* PbGe3C2 (P3m1): LAK DOS near E_F (about ±0.2 eV) 0.107 states/eV per atom
* SnGeBi4Se8, sheet, +1% biaxial strain in its plane: r²SCAN+D3(BJ) elastic strain energy 1.349 meV atom⁻¹, avg. in-plane σ_2D (tension > 0) 1.070 N/m
* Mg2Ru3O8 (C2/m): DFT-PBEsol (remark: without LO-TO splitting) highest phonon wavenumber at q = 0 (without LO–TO splitting) 737 1/cm
* ZnHg4S4Se (P1), fixed ZnCd4S4Se cell: DFT-HSE06 computed minimum direct band gap 0.757 eV
* CrB-type LaGa: DFT-HSE06 mean atomic volume 28.4 A^3/atom
* C13H17F2N5O2Pt (P-1): BEEF-vdW (remark: doubtful: it includes the strain energy of another functional's geometry) E_f -0.26 eV per atom
* Nd2CoO4 (I4/mmm): PBEsol+SOC (remark: doubtful) magnetization M 0.55 Bohr magnetons per atom
* anti-CdI2-type dititanium monoxide, +0.5% [0001] uniaxial strain: DFT-PBEsol DOS near E_F (about ±0.2 eV) 0.366 states/eV per atom, average v_F 3.707 10⁵ m/s, elastic strain energy 0.255 meV atom⁻¹, σ_uniaxial (tensile > 0) 1.451 GPa
* ScBN2 (P3m1): DFT (LDA) (remark: doubtful: the gap is so narrow that the bands may be crossed or inverted) computed band gap 0.14 eV
* CaAu2GeS2Se2 (C2), -2.4% biaxial strain in the (100) plane: HSE06+D3 computed minimum direct band gap 2.401 eV, orientationally averaged effective hole mass (harmonic average) 0.544 m0, elastic strain energy 4.743 meV atom⁻¹, average in-plane normal stress (+ tensile, − compressive) -1.219 GPa
* Sr2Zn2InGa5 (C2): BLYP E_f -0.41 eV per atom
* Al3Te2Se2 (C2/m), -0.75% biaxial strain in the (100) plane: DFT-r2SCAN DOS near E_F (about ±0.2 eV) 0.212 states/eV per atom, elastic strain energy 0.949 meV atom⁻¹, average in-plane normal stress (+ tensile, − compressive) -0.876 GPa
* Ge3Bi2Te6 (R3m), at 4 GPa: DFT-HSE06 DOS near E_F (about ±0.4 eV) 0.193 states/eV per atom
* C3H7NO2 (P-1): HSE06+D3 computed band gap 7.40 eV
* germanium disulphide (GeS2) (P42/nmc), at 2 GPa: rVV10 (remark: doubtful) orientationally averaged effective hole mass (harmonic average) 1.274 m0
* SrCaSb (I4/mmm): mBEEF average electron effective mass 0.70 m0
* tantalum(III) nitride (TaN) (P63mc): DFT-r2SCAN DOS near E_F (about ±0.2 eV) 0.187 states/eV per atom
* Mn2NbVO8 (P2/m): MACE-MPA-0 (machine-learned potential) bulk modulus 147 GPa
* PtCo5Al6 (Cmmm): DFT-PBEsol DOS near E_F (about ±0.4 eV) 0.501 states/eV per atom, spin polarization around the Fermi energy 21.80 %, VRH shear modulus G 76.10 GPa, Hill-averaged Young's modulus 201.6 GPa, largest single-site spin moment (m_max) 0.339 Bohr magnetons, ν_H 0.325
* BaSrLi2Sb2 (P-3m1): HSEsol computed minimum direct band gap 1.494 eV
* CaSiBr6 (R-3): PET-MAD-S 1.6 (machine-learned potential) (remark: without LO-TO splitting) highest phonon wavenumber at q = 0 (without LO–TO splitting) 320 1/cm
* Ru4Ni5 (I4/mmm), fixed Ru4Ir5 cell: GAM magnetization M 0.73 Bohr magnetons per atom
* InZrN2 (P4/mmm): DFT-r2SCAN ρ_calc 7.670 g/cc, mean nearest-neighbour distance 2.316 Å, unit cell dimension a 3.276 Å, c 4.722 Å, ⟨d_NN⟩ (In site, 6-fold coordination) 2.331 Å
* Ca2MgZnN (P4/mmm): DFT-r2SCAN E_f -0.51 eV per atom
* H-type lanthanum pyrosilicate, -0.75% [010] uniaxial strain: DFT-PBEsol (remark: without LO-TO splitting) highest phonon wavenumber at q = 0 (without LO–TO splitting) 1007 1/cm
* YHfTaO6 (P-31c): DFT-PBEsol bulk modulus 161 GPa
* Pt2NiCoAl6 (P3m1): optPBE-vdW mean atomic volume 15.2 A^3/atom
* Nb5Se4 (I4/m): SevenNet-l3i5 (machine-learned potential) mean atomic volume 19.2 A^3/atom
* lead diiodide (PbI2), 2D slab, +0.5% equibiaxial in-plane strain: rSCAN orientationally averaged effective hole mass (harmonic average) 1.299 m0, elastic strain energy 0.188 meV atom⁻¹, avg. in-plane σ_2D (tension > 0) 0.099 N/m
* GeH3Cl (Cmc21), at 1 GPa: r²SCAN+D3(BJ) average electron effective mass 0.53 m0
* PtTiGeSi (P4mm): DFT-HSE06 DOS near E_F (about ±0.2 eV) 0.540 states/eV per atom, average v_F 5.068 10⁵ m/s, VRH shear modulus G 55.70 GPa, Hill-averaged Young's modulus 149.3 GPa, stiffness matrix element C11 173.3 GPa, stiffness matrix element C12 139.3 GPa
* KAuSe2O8 (P-1): MACE-MPA-0 (machine-learned potential) (remark: without LO-TO splitting) highest phonon wavenumber at q = 0 (without LO–TO splitting) 875 1/cm